First-principles data

surface reaction CH3CH2OH_ads → CH3CHOH_ads + H_ads on Ru(0001) with 5.9 × 10¹⁴ cm⁻² of preadsorbed Cl, 1.02 nm² cell by r2SCAN+rVV10//rev-vdW-DF2 (remark: the same calculation in rev-vdW-DF2 missed its lab check on clean surfaces' barriers) -> activation barrier from the adsorbed reactant 0.96 eV, reverse activation barrier from the separately adsorbed products 0.68 eV, energy of the transition state less that on the clean surface, both relative to the gas 0.19 eV